Simulation summary

[PBE] Sn1 Te4 Zn3 [P4/mmm, tetragonal], at 1 GPa: density of electronic states g(E) within roughly 0.2 eV on either side of the Fermi level = 0.316 states/eV per atom
[GFN1-xTB (tight binding)] anti-CdI2-type Ti2O [P-3m1, trigonal], +1% biaxial strain in the (0001) plane: density of electronic states g(E) within roughly 0.2 eV on either side of the Fermi level = 2.068 states/eV per atom, mean Fermi velocity ⟨v_F⟩ = 0.819 10⁵ m/s, total energy per atom referenced to zero strain = 2.302 meV atom⁻¹, mean in-plane stress (negative in compression) = 2.496 GPa
[WC] Bi1 O4 Sb1 [P-4m2, tetragonal], at 5 GPa: density of electronic states g(E) within roughly 0.2 eV on either side of the Fermi level = 0.185 states/eV per atom
[rev-vdW-DF2] Y1 Zn2 [Fd-3m, cubic], on the lattice of HfZn2: density of electronic states g(E) within roughly 0.2 eV on either side of the Fermi level = 0.572 states/eV per atom
[PBEsol] Al1 Fe1 Ni1 Rh1 [Pmmm, orthorhombic], on the lattice of FeRhPtAl: density of electronic states g(E) within roughly 0.2 eV on either side of the Fermi level = 1.002 states/eV per atom, mean Fermi velocity ⟨v_F⟩ = 2.331 10⁵ m/s, spin polarization near the Fermi level = -71.47 %, largest local magnetic moment (spin contribution) = 2.969 Bohr magnetons
[PBE] Ti1 W1 [Cmmm, orthorhombic]: density of electronic states g(E) within roughly 0.2 eV on either side of the Fermi level = 1.411 states/eV per atom, mean Fermi velocity ⟨v_F⟩ = 3.986 10⁵ m/s
[LDA] Se1 Te1 V1, sheet, +3% uniaxial strain in its plane, at right angles to a shortest lattice vector, other dimensions held: density of electronic states g(E) within roughly 0.2 eV on either side of the Fermi level = 0.835 states/eV per atom, spin polarization near the Fermi level = -8.99 %, largest local magnetic moment (spin contribution) = 0.504 Bohr magnetons
[PBE] C1 Hf5 N4 [R-3m, rhombohedral]: density of electronic states g(E) within roughly 0.2 eV on either side of the Fermi level = 0.298 states/eV per atom